Computed values

According to ωB97M(2)//PBE0-D3(BJ), the gas-phase reaction ZnH(tBu) → ZnH2 + Me2C=CH2 (remark: not checked against measurements) has a ΔH‡ (298 K), one step of 189.7 kJ/mol. According to r2SCAN on HSE06 geometries, a defect pair of As at the Si position and As at the Si position in α-quartz silica [#154] (charge +1, spin 1/2, about C1 symmetry, nucleus: As with 4 O at 1.68 Å, part of the defect, 3.15 Å from the atom with the most spin) (remark: this charge is never the stable one) has an eQV_zz/h at the ⁷⁵As nucleus of -30.4 MHz and a Voronoi spin population of the atom of 0.003 electrons. At the r2SCAN molecular dynamics level, the recoil ejection of GeH2 from the surface of hydrogen-terminated Si0.5Ge0.5 (100)-(2×1) with singly capped dimer atoms, modified by adding 1.6 × 10¹⁴ cm⁻² of HF (kick along the outward normal to the group GeH2 as a whole, which has 1 Ge-Ge and 1 Ge-Si bonds to the surface and whose Ge lies 1.34 Å below the highest atom, 1.22 nm² cell at 0 K, one trajectory after a recoil of 5.498 eV) shows a magnetisation integrated within the GeH2 group's atomic spheres at t = 14.8 fs of 0.00 Bohr magnetons, a magnetisation integrated within the GeH2 group's atomic spheres at t = 29.8 fs of 0.00 Bohr magnetons, a magnetisation integrated within the GeH2 group's atomic spheres at t = 49.3 fs of 0.00 Bohr magnetons, a magnetisation integrated within the GeH2 group's atomic spheres at t = 80.8 fs of 0.00 Bohr magnetons and a magnetisation integrated within the GeH2 group's atomic spheres at t = 131.8 fs of 0.00 Bohr magnetons. At the PW6B95-D3(BJ)//ωB97X-D3(BJ) level, the gas-phase oxidative addition MoCp2 + SiH2Cl2 → MoH(SiHCl2)Cp2 (remark: the same calculation in ωB97M-V missed its lab check on activation energies; spin-contaminated) shows a singlet TS enthalpy relative to isolated reactants (T = 298 K) of 8.1 kJ/mol. At the RPBE//PBE0-D3(BJ) level, the gas-phase reaction SiH3N(C(CH3)(NCH(CH3)2))(CH(CH3)2) → CH3CH(CH3)NC(CH3)NC(CH3)CH3 + SiH4 (remark: not checked against measurements) shows a ΔH_rxn at 298 K of 76.7 kJ/mol. According to r2SCAN + Boltzmann transport, Si-terminated C54 TiSi2(010) with 8.0 O atoms per nm², deposited at random and annealed (mean of 2 samples, cut with its top layer 0.72 Å above the next (Ti) layer, 163 Å² surface cell, with a the shortest axis and c the longest) (remark: this method missed its lab check on pure metals; the bare face reconstructs in this cell) has a degree of diffuse electron scattering, 1 - p (0 when purely specular) of 0.768, a direction-averaged (ρ − ρ_bulk)·d per surface of a thick film of 14.87 μΩ cm nm, a Δρ·d per surface, thick-film limit, I ∥ [100] of 14.21 μΩ cm nm and a Δρ·d per surface, thick-film limit, I ∥ [001] of 15.54 μΩ cm nm. At the PW6B95-D3(BJ)//ωB97X-D3(BJ) level, the product complex of the gas-phase ligand exchange AlCl3 + Al(N(CH3)2)3 → Al(N(CH3)2)Cl2 + Al(N(CH3)2)2Cl (in the singlet electronic state) (remark: not checked against measurements) shows a H(298 K) − ΣH(free reactants, 298 K) of -295.6 kJ/mol. According to HSE06 on r2SCAN geometries, an O atom (bonded to 2 In, 1 Ga and 1 Zn; 3.27 Å from the defect) at an O vacancy (charge +2; the missing O was bonded to 2 Ga and 1 Zn; nearest metals Ga at 2.3 Å, Zn at 2.4 Å, Ga at 2.4 Å, Ga at 3.1 Å and In at 3.5 Å) in amorphous InGaZnO4 (remark: such values missed their lab check; a learned potential made the glass) has a ¹⁷O quadrupole coupling constant (C_Q) of -3.15 MHz. According to rev-vdW-DF2, SiH2OC(CH3)(CHC(CH3)(O)) adsorbed on Ni/Si-terminated NiSi(010) (axes b < a < c) (remark: some starts fell apart, so it may be short-lived) has a sum of net atomic Bader charges over the adsorbate of -1.85 e, a change in work function due to adsorption of one adsorbate per 1.16 nm² of -0.76 eV and an ω_max of the adsorbate (harmonic) of 3029 1/cm. At the r2SCAN level, Co substituting for Si at the coincidence interface of Si-terminated CoSi2(111) with Ta-terminated WC-type TaN(0001) (one antisite atom per 0.86 nm², matched at 7:12 surface cells, rotated by 10.9°, TaN strained by -2.2% and -2.2%) (remark: this method missed its lab check; an idealized interface, with no sites tried inside the TaN; the conductor would break within itself first) shows a Rice–Wang cohesion change ΔW_sep per antisite atom on the CoSi2 fracture surface (negative means embrittling, positive means strengthening) of -0.60 eV and a ΔW_sep/A, antisite atom on the CoSi2 fracture surface of -0.11 J m⁻². At the DD-r2SCAN level, a Ti interstitial in 4H-silicon carbide (total spin moment of 0 μB in the +4 charge state and 1 μB in the +3 charge state) (remark: an unsure charge correction) shows a charge-state transition level (4+/3+) referenced to the VBM of 0.29 eV and a charge-state transition level (4+/3+) under the CBM of 3.22 eV. According to ωB97M-V/SMD//B3LYP-D4, the aqueous cleavage of the Si-F bond of Si(OSiH3)3-F (a cluster model of fluorinated SiO2) by OH⁻ (associative attack at 1 molar etchant, with 3 more water molecules included explicitly) (remark: this method missed its lab check; rough, as its top isn't a saddle) has a gas-phase electronic energy component of the Gibbs free energy of activation at 25 °C of -79.5 kJ/mol, a continuum solvation contribution to ΔG‡ at 25 °C of 52.8 kJ/mol, a ΔZPVE term in ΔG‡ (25 °C) of 7.6 kJ/mol, a thermal enthalpy correction to ΔG‡ (excluding ZPE) at 25 °C of -2.6 kJ/mol and a −TΔS contribution to ΔG‡ at 25 °C of 64.5 kJ/mol.